- polar Pca2₁ phase of HfO2 with 3.12 cat.% Ba and compensating vacancies on 1.56% of O sites, ε = +2% (biaxial), (001) film, Hf31BaO63 SQS supercell, uniform P reversal along the tetragonal-mediated path: r2SCAN+rVV10 (remark: the tetragonal structure is no minimum here, so the path may pass by others) mean displacement of the anion sublattice relative to the cation sublattice 0.484 Å, anion effective charge Z_eff averaged over its displacement -1.86 e
- the gas-phase dissociative ionization e⁻ + ReS → Re + S⁺ + 2 e⁻: PBE0-D3(BJ)//ωB97X-D3(BJ) (remark: not checked against measurements; a ground state's spin is unsure) 0 K thermochemical limit for the reaction 14.51 eV
- S-substituted InAs (F-43m, As-site dopant fraction 6.25%, dopant concentration 1.1×10²¹ cm⁻³), periodic impurity array (q = 0), undoped r2SCAN+rVV10 latt. params., w/o SOC: TASK on r2SCAN geometries (remark: the same calculation in HSE06 missed its lab check) Burstein–Moss shift of the undoped host at the same electron concentration in the rigid-band approximation 1.528 eV, optical effective mass m*_opt from rigidly filling the undoped host's conduction band with as many electrons 0.272 m₀, unscreened free-carrier plasma energy from rigid filling of the undoped host's conduction bands to the same electron concentration 2.37 eV
- amorphous In-Ga-Zn oxide (In:Ga:Zn = 2:1:2), In atom (bonded to 6 O; 3.91 Å from the defect) at an O vacancy holding two H (charge +2; as one H on metal and a hydroxyl; the missing O was bonded to 3 In and 1 Ga; nearest metals Ga at 1.8 Å, In at 2.3 Å, In at 2.5 Å, In at 2.5 Å and Ga at 3.6 Å): LAK on r2SCAN geometries (remark: such values missed their lab check, which had only other elements; a learned potential made the glass) C_Q (e²qQ/h) of ¹¹⁵In -128 MHz
- CH2C(O)CHC(C)O(a) → CH2C(O)CHCC(a) + O(a) on the Ru(10-11) facet: harmonic transition-state theory on r2SCAN+rVV10//rev-vdW-DF2 (remark: the same calculation in rev-vdW-DF2 missed its lab check on barriers) base-10 logarithm of the forward reaction rate constant in s⁻¹ at 200 °C 2.4, base-10 logarithm of the forward reaction rate constant in s⁻¹ at 300 °C 4.4, base-10 logarithm of the forward reaction rate constant in s⁻¹ at 400 °C 5.8, log10(k_rev/s⁻¹) at 300 °C, per site at unit coverages -3.1
- pristine TiN(100), reaction C6H18NSi2* + H2 → SiMe3(NHSiMe3) + H* at a full inhibitor layer of hexamethyldisilazane (bound by SiMe3(NHSiMe3) → Si2C6H18N* + ½ H2; 1.7 per nm²), 1.78 nm² of surface per supercell: r2SCAN+rVV10 H–N separation at the saddle point for the bond that forms 1.42 Å, H-H distance at the transition state, for a bond that the reaction breaks 0.97 Å, shorter of the two scissile carbon–titanium bond distances at the transition state 2.67 Å, longer of the two scissile C–Ti bond lengths in the TS geometry 2.74 Å, N–Ti separation at the saddle point for the bond that breaks 2.33 Å, lower bound on the magnitude of the imaginary vibrational frequency at the transition state 927 1/cm
- adsorbed CH3C(C)CH on Mo(110): rev-vdW-DF2 net Bader charge of the adsorbate -1.53 e, Δφ on adsorption at 1.12 nm² per adsorbate -0.48 eV, largest harmonic frequency of the adsorbed species 3028 1/cm
- VAl3(211) (I4/mmm, no. 139), outer planes as cut: Al/Al/Al/V at depths of 0.0/0.4/0.8/1.2 Å, axes: 3.8 × 3.8 × 8.3 Å: rev-vdW-DF2 (remark: not checked against measurements) vacuum work function 4.37 eV
- polar Pca2₁ phase of ZrO2 with 6.25 cat.% Fe and compensating vacancies on 1.56% of O sites, no applied stress, one SQS realization with cell contents Zr30Fe2O63: r2SCAN+rVV10 mean Born dynamical charge of Fe 3.76 e, mean Born dynamical charge of Zr 5.37 e, mean Born dynamical charge of O -2.68 e
- bare anatase TiO2(101), surface Ti atom (bonded to 5 O, and to O of the adsorbate; 0.7 Å below the adsorbate-free surface's top heavy atom; one of 2 alike) beside reacted hexafluoroacetylacetone (enol) (split into C5HF6O2 (on Ti) and H (on O)), coverage 0.86 per nm²: r2SCAN on r2SCAN+rVV10 geometries (remark: other products may be lower) Bader charge on Ti in the ground state 2.32 e
- α-cristobalite SiO2(101) with OSiMe3 and OH coverages of 2.4 and 2.4 nm⁻², C atom (in a molecule with no bond to the surface; bonded to H and 2 C; one of 3 alike) of intact adsorbed pyridine, at a coverage of 0.61/nm²: PBEsol ΔSCF on r2SCAN+rVV10 geometries (remark: not checked against measurements; one of several forms of this termination) core-level C 1s binding-energy shift (relative to C bonded to H and 2 C in gaseous pyridine, 1.39 and 1.39 Å from its heavy neighbours) -0.28 eV
- 2×1-reconstructed Si(100) slab with both atoms of every dimer singly H-terminated, Cl atom (bonded to Nb; Cl-Nb 2.33 Å; one of 4 alike) of intact adsorbed NbCl5, at a coverage of 0.85/nm²: r2SCAN ΔSCF on r2SCAN+rVV10 geometries (remark: not checked against measurements) initial-state part of the Cl 2p3/2 shift (relative to Cl bonded to Nb in gaseous NbCl5, 2.27 Å from its heavy neighbour) -0.94 eV
- orthorhombic Pca2_1 HfO2 with Al and Ti on 6.25% and 3.12% of the cation sites and compensating V_O on 1.56% of the O sites, at zero stress, single quasirandom Hf29Al2TiO63 supercell without domain walls, tensor axes: 1 long axis, 3 along P (P = 0 in fluorite): LDA (remark: not checked against measurements; uncertain, as one strain is very soft) piezoelectric coefficient d33 -2.3 pm/V, piezoelectric coefficient d31 -1.2 pm/V, piezoelectric coefficient d32 -3.2 pm/V, piezoelectric coefficient d15 -1.8 pm/V, piezoelectric coefficient d24 13.8 pm/V
- C2/m β-Ga2O3 as a free-standing (001) film of 3 cation layers, indices based on a 12.2 × 3.0 × 5.8 Å unit cell, bare surfaces: r2SCAN+rVV10 (remark: not checked against measurements; it may have no barrier to the lower form; only metastable) vertical distance from cation layer 1 to cation layer 2, counted from the face where the vacuum level is higher 2.966 Å, vertical distance from cation layer 2 to cation layer 3, counted from the face where the vacuum level is higher 2.692 Å
- D022 Al3Hf (I4/mmm, no. 139), single-crystalline D0_22 phase, (001) top surface, in-plane current with I ⟂ [100], specularity parameter p = 0 at all surfaces: r2SCAN + a Boltzmann size-effect model (remark: not checked against measurements; its bulk resistivity comes from a calculation that missed its lab check) film resistivity ρ at t = 5 nm, T = 295 K 20.7 μΩ·cm, film resistivity ρ at t = 10 nm, T = 295 K 15.2 μΩ·cm, film resistivity ρ at t = 20 nm, T = 295 K 12.2 μΩ·cm
- WOBr2 → WOBr + Br (gas phase): ωB97M-V//ωB97X-D3(BJ) (remark: not checked against measurements; a ground state's spin is unsure) bond dissociation energy at 0 K 3.99 eV
- the gas-phase reaction SnH3(NEtMe) → SnH3 + NEtMe: ωB97M-V//PBE0-D3(BJ) (remark: not checked against measurements) ΔH_diss(298 K) of the bond 247.2 kJ/mol, ΔG_rxn at 298 K and 1 bar 196 kJ/mol, ΔG_rxn at 500 K and 1 bar 161 kJ/mol, ΔG_rxn at 700 K and 1 bar 128 kJ/mol
- atomic N adsorbed on Co/Si-terminated CoSi(100) precovered with 9.4 SiCl per nm², slab area 1.17 × 10⁻¹⁴ cm² per cell: RPBE//rev-vdW-DF2 (remark: the same calculation in rev-vdW-DF2 missed its lab check on clean surfaces) E_form using NH3 gas and H2 gas as references 2.17 eV, change in adsorption energy relative to the clean surface (positive = weaker binding) 0.99 eV
- TaCl3/ε-TaN(10-11) (N-terminated surface): optB88-vdW//rev-vdW-DF2 (remark: the same calculation in rev-vdW-DF2 missed its lab check on binding energies) adsorption Gibbs free energy ΔG_ads(T, p) at T = 200 °C and p = 10 Pa, harmonic approximation -4.33 eV, adsorption Gibbs free energy ΔG_ads(T, p) at T = 300 °C and p = 10 Pa, harmonic approximation -4.06 eV, adsorption Gibbs free energy ΔG_ads(T, p) at T = 400 °C and p = 10 Pa, harmonic approximation -3.79 eV
- ZrN (Fm-3m, no. 225), Cl at an interstitial site, most stable site, Cl takes a site of N and pushes that atom out, Cl next to 4 N and 6 Zr, host N displaced off the lattice sites: r2SCAN (remark: rough, from a coarse k-mesh) V_rel 23.2 Å^3
- near-interface W_Ga with added F in a-SiO2/a-InGaZnO4 (model 2), d_int = 2.5 Å (in a-InGaZnO4, from interface #1): HSE06 (remark: one site in one model; this method missed its lab check) isotropic 183W hyperfine parameter at the most spin-polarized atom in charge state +1 -72.3 MHz
- the gas-phase ion-pair formation e⁻ + Hf(NMe2)2(OMe) → Hf(NMe2)2⁺ + OCH3⁻ + e⁻: ωB97M-V//ωB97X-D3(BJ) (remark: not checked against measurements) 0 K thermochemical limit for the reaction 9.24 eV
- Mo(CO)6 on fluorinated m-HfO2(-111), surface F density 18.3 × 10¹⁴ cm⁻², molecular adsorption, coverage 0.76 nm⁻²: RPA+rSE@PBEsol//r2SCAN+rVV10 (remark: not checked against measurements; the surface is metastable, as it has a lower form; a bond of the surface opens) E_ads (negative for stable adsorption) -0.69 eV
- MgAg2Cd (Fm-3m), r2SCAN structure: LAK Sharvin conductance per unit area through the (001) plane 0.800 ×10¹⁵ S/m², Sharvin conductance per unit area through the (110) plane 0.786 ×10¹⁵ S/m², Sharvin conductance per unit area through the (111) plane 0.829 ×10¹⁵ S/m²